Calculations on tetragonal Mn2GaSn in P4/mmm, #123 with r²SCAN yield a largest atomic magnetic moment of 3.60 μ_B, a magnetization of 0.00 T, a magnitude of the spin polarization at the Fermi level of 0.00 % and an energy advantage of parallel spin alignment over the best alternative arrangement of -105.9 meV per magnetic atom.
With r²SCAN, we obtain for the (312) surface plane of tetragonal Ba4Bi2Te in I-42d, #122 a surface energy σ of 0.5 J/m².
Calculations on tetragonal TiCrGe in P4/nmm, #129 with r²SCAN yield a largest atomic magnetic moment of 2.84 μ_B, a magnetization of 0.00 T, a magnitude of the spin polarization at the Fermi level of 0.00 % and an energy advantage of parallel spin alignment over the best alternative arrangement of -459 meV per magnetic atom.
Calculations on rhombohedral CuNiO3 in R-3, #148 with r²SCAN yield a largest atomic magnetic moment of 0.77 μ_B, a magnetization of 0.26 T and a magnitude of the spin polarization at the Fermi level of 100 %.